DFT results

r2SCAN gives In<sub>13</sub>Mg<sub>3</sub> [P4/mmm] a closest In–In contact distance of 3.25 Å and a minimum magnesium–indium bond distance d<sub>min</sub> of 3.25 Å. r2SCAN gives ScHfCu4 [P4/mmm] a closest Cu–Cu contact distance of 2.63 Å, a minimum hafnium–copper bond distance d<sub>min</sub> of 2.70 Å and a minimum scandium–copper bond distance d<sub>min</sub> of 2.70 Å. r2SCAN predicts that Ag<sub>2</sub>Pt<sub>2</sub>La<sub>7</sub> [Imm2] has a minimum lanthanum–platinum bond distance d<sub>min</sub> of 2.99 Å and a minimum lanthanum–silver bond distance d<sub>min</sub> of 3.16 Å. r2SCAN gives SnCoTcTi [F-43m] a minimum technetium–tin bond distance d<sub>min</sub> of 2.67 Å, a minimum titanium–cobalt bond distance d<sub>min</sub> of 2.67 Å and a minimum titanium–technetium bond distance d<sub>min</sub> of 2.67 Å. r2SCAN+U+rVV10 predicts that Ti<sub>2</sub>IBr<sub>3</sub> [Pmn2<sub>1</sub>] has a minimum titanium–bromine bond distance d<sub>min</sub> of 2.72 Å and a minimum titanium–iodine bond distance d<sub>min</sub> of 2.90 Å. r2SCAN gives SnNbZr<sub>2</sub> [P4/mmm] a minimum zirconium–niobium bond distance d<sub>min</sub> of 3.02 Å and a minimum zirconium–tin bond distance d<sub>min</sub> of 3.02 Å. r2SCAN gives Pt<sub>3</sub>Ge<sub>2</sub>Si<sub>2</sub> [C2/m] a closest Ge–Ge contact distance of 2.41 Å and a minimum platinum–silicon bond distance d<sub>min</sub> of 2.42 Å. r2SCAN predicts that CdBO2(OH) [P21/c] has a minimum hydrogen–oxygen bond distance d<sub>min</sub> of 1.01 Å, a minimum boron–oxygen bond distance d<sub>min</sub> of 1.36 Å and a minimum cadmium–oxygen bond distance d<sub>min</sub> of 2.28 Å. r2SCAN+U+rVV10 predicts that CoPbCsCl<sub>5</sub> [C2/c] has a minimum cobalt–chlorine bond distance d<sub>min</sub> of 2.28 Å, a minimum lead–chlorine bond distance d<sub>min</sub> of 2.76 Å and a minimum cesium–chlorine bond distance d<sub>min</sub> of 3.29 Å. r2SCAN+rVV10 gives As4HfSr2Y [#10] a minimum hafnium–arsenic bond distance d<sub>min</sub> of 2.75 Å, a minimum yttrium–arsenic bond distance d<sub>min</sub> of 2.88 Å and a minimum strontium–arsenic bond distance d<sub>min</sub> of 3.05 Å. r2SCAN+U predicts that Am<sub>2</sub>MnCuO<sub>6</sub> [P2<sub>1</sub>/c] has a minimum manganese–oxygen bond distance d<sub>min</sub> of 1.90 Å, a minimum copper–oxygen bond distance d<sub>min</sub> of 1.95 Å and a minimum americium–oxygen bond distance d<sub>min</sub> of 2.29 Å. r2SCAN+U+rVV10 predicts that VSn<sub>2</sub>RbF<sub>8</sub> [P-1] has a minimum vanadium–fluorine bond distance d<sub>min</sub> of 1.91 Å, a minimum tin–fluorine bond distance d<sub>min</sub> of 2.18 Å and a minimum rubidium–fluorine bond distance d<sub>min</sub> of 2.83 Å.